Computed values

beta-silicon nitride in P6<sub>3</sub>/m, carbon at an interstitial site (C<sub>i</sub>), spin magnetic moments of 1 and 2 μB in charge states +1 and 0, respectively, metastable in charge state 0 by DD-r²SCAN => transition level above valence band (+1/0) 3.41 eV, transition level below conduction band (+1/0) 3.54 eV
Ge<sub>7</sub>Ir<sub>3</sub> in Im-3m, at the r2SCAN equilibrium geometry by r2SCAN => mean Fermi velocity 4.15 ×10⁵ m/s
bare Pt(111) slab, reaction [C5H7O2]* + Ru(tmm)(CO)3 → [C5H7O2]Ru(tmm)(CO)2* + CO (Ru(tmm)(CO)3 = tricarbonyl(trimethylenemethane)ruthenium) at a full inhibitor layer of acetylacetone (enol) (bound by Hacac → C5H7O2* + ½ H2; 2.4 per nm²), 1.67 nm² supercell by optB88-vdW//r²SCAN+rVV10 (remark: not checked against measurements) => reaction energy (from the separated reactants to the adsorbed products) 0.57 eV, reaction energy (from the separated reactants to the separated products) 0.81 eV
amorphous mixed oxide of indium, gallium and zinc in the atomic proportions 1:2:1, Zn atom (bonded to 4 O; 2.92 Å from the defect) at interstitial H (charge +1; as a hydroxyl; nearest metals Ga at 2.4 Å, Ga at 2.4 Å, Zn at 2.4 Å, Ga at 2.7 Å and Zn at 2.9 Å) by r2SCAN (remark: not checked against measurements; a learned potential made the glass; without the cell's charged background, about 0.2 eV higher per unit of positive charge; with the core hole its sign may differ) => initial-state Zn 1s binding-energy shift (relative to its element's mean in the defect-free film) -0.08 eV, initial-state Zn 1s binding-energy shift (relative to the same atom without the defect) 0.12 eV
amorphous mixed oxide of indium, gallium and zinc in the atomic proportions 3:2:1, O atom (neighbours Zn at 2.03 Å (which has 5 O), In at 2.13 Å (5 O), In at 2.17 Å (5 O), In at 2.19 Å (4 O); 2.76 Å from the defect) at an O vacancy (charge +1; the missing O was bonded to 3 In and 1 Ga; nearest metals In at 1.9 Å, In at 2.3 Å, In at 2.5 Å, Ga at 2.8 Å and In at 3.8 Å) by HSE06 on r²SCAN geometries (remark: not checked against measurements; a learned potential made the glass; it may ionize in a larger cell; this form is never the stable one in HSE06) => isotropic ¹⁷O hyperfine coupling -119 MHz, principal ¹⁷O hyperfine value (smallest in size) -104 MHz, principal ¹⁷O hyperfine value (middle in size) -105 MHz, principal ¹⁷O hyperfine value (largest in size) -147 MHz
rutile germanium dioxide in P4<sub>2</sub>/mnm, vacancy on the oxygen sublattice (V<sub>O</sub>), charge +1, spin 1/2, about C2v symmetry, nucleus: Ge with 5 O at 1.82 to 1.90 Å, with the most spin, mean of 2 alike by r²SCAN on HSE06 geometries (remark: this charge is never the stable one) => quadrupole coupling eQVzz/h of ⁷³Ge 16.3 MHz, net spin on the atom (in its Voronoi cell) 0.211 electrons
an isolated pair of neutral Fe and Xe atoms, lowest electronic state found, relative to the separate atoms by scalar-relativistic Hartree-Fock (remark: not checked against measurements) => interaction energy (0.7 Å apart) 674.9 eV, interaction energy (0.8 Å apart) 424.0 eV, interaction energy (0.9 Å apart) 271.9 eV, interaction energy (1 Å apart) 173.1 eV, interaction energy (1.1 Å apart) 114.1 eV, interaction energy (1.2 Å apart) 77.19 eV
dicobalt hexacarbonyl tert-butylacetylene adsorbed on hydroxylated monoclinic ZrO2(-111), with 4.5 bridging OH per nm², coverage 0.75 per nm², reacted: 1 of its O on 1 Zr, 1 of its Co on 1 O, rearranged, and in the adsorbate 1 Co-C bond opened and 1 C-C and 1 Co-C bonds formed, and in the surface 1 Zr-O bond opened by ωB97M-V//r²SCAN+rVV10 (remark: not checked against measurements; other products may be lower) => reactive adsorption energy from the gas (negative if exothermic) -1.43 eV
amorphous mixed oxide of indium, gallium and zinc in the atomic proportions 1:3:2, In atom (neighbours O at 2.07, 2.13, 2.16, 2.17 and 2.22 Å; nearest metal Ga at 2.97 Å; 5.39 Å from the defect) at an O vacancy holding one H (charge 0; as H on metal; the missing O was bonded to 2 Ga and 1 Zn; nearest metals Zn at 1.4 Å, Ga at 1.9 Å, Ga at 2.3 Å, Zn at 3.1 Å and Zn at 3.7 Å) by HSE06 on r²SCAN geometries (remark: a learned potential made the glass; this form is never the stable one in HSE06) => net s spin on the atom (in its PAW sphere) 0.001 electrons, net p spin on the atom (in its PAW sphere) 0.001 electrons, net d spin on the atom (in its PAW sphere) 0.001 electrons
Me2NNH2 adsorbed on α-cristobalite SiO2(101) with 4.9 single silanols per nm², coverage 0.61 per nm², intact by r²SCAN+rVV10 => net Bader charge on the adsorbate 0.13 e, vacuum level shift on adsorption -0.82 eV
Mo(110), with half a layer of O in threefold hollows (2×1), Al atom (bonded to O and 2 C, and to O of the surface) of intact adsorbed AlMe2(OiPr), coverage 0.89 per nm² by PBEsol ΔSCF on r²SCAN+rVV10 geometries (remark: its lab check passed, but had no case like this; its calibration, in a metal, may not carry over; at best metastable, as a reacted form is lower) => core-level Al 2p3/2 binding energy (from the Fermi level, calibrated to one measured line) 73.09 eV
amorphous mixed oxide of indium, gallium and zinc in the atomic proportions 3:1:1, O atom (bonded to 3 In and 1 Zn; 2.85 Å from the defect) at interstitial H (charge -1; as a hydroxyl; nearest metals In at 2.5 Å, In at 2.6 Å, In at 2.7 Å, Zn at 2.8 Å and In at 2.8 Å) by r2SCAN (remark: such values missed their lab check; a learned potential made the glass; metals trap two of the electrons, and in HSE06 such forms are almost never as stable as charge +1; includes a lasting rearrangement of the glass) => quadrupole coupling C_Q of ¹⁷O 3.03 MHz, field-gradient asymmetry η 0.58